Computed values

Li3UF6 (lithium uranium fluoride) (P4/nmm, no. 129); r2SCAN+U; total magnetic moment per atom: 0.00 μ_B/atom
ThSiC2 (I-42d, no. 122); r²SCAN; total magnetic moment per atom: 0.00 μ_B/atom